baddeleyite-type HfO2, N–Ti complex (N_i–Ti_Hf), -1 charge state, on the oxygen site with 3 hafnium neighbors between 2.04 and 2.14 Å by r²SCAN (remark: such values missed their lab check, which had only other elements) → initial-state Hf 4f core-level binding energy shift relative to the pristine crystal for an atom 2.5 Å from the defect center -0.34 eV, initial-state Hf 4f core-level binding energy shift relative to the pristine crystal for an atom 3.0 Å from the defect center -0.23 eV, initial-state Hf 4f core-level binding energy shift relative to the pristine crystal for an atom 3.6 Å from the defect center -0.03 eV, initial-state Hf 4f core-level binding energy shift relative to the pristine crystal for an atom 3.7 Å from the defect center -0.30 eV, initial-state Hf 4f core-level binding energy shift relative to the pristine crystal for an atom 4.7 Å from the defect center -0.29 eV